Computed values

1. gaseous AsMe2(NHMe), name: dimethyl(methylamino)arsine: G0W0@ωB97X-D3(BJ)//ωB97X-D3(BJ) (remark: not checked against measurements) binding energy of occupied level 10 (counted from the highest, with levels of like energy grouped) 21.7 eV, binding energy of occupied level 11 (counted from the highest, with levels of like energy grouped) 22.1 eV, binding energy of occupied level 12 (counted from the highest, with levels of like energy grouped) 23.2 eV, binding energy of occupied level 13 (counted from the highest, with levels of like energy grouped) 27.1 eV
2. gaseous c-C6H12, name: cyclohexane: G0W0@ωB97X-D3(BJ)//ωB97X-D3(BJ) (remark: not checked against measurements) binding energy of occupied level 10 (counted from the highest, with levels of like energy grouped) 23.6 eV, binding energy of occupied level 11 (counted from the highest, with levels of like energy grouped) 26.0 eV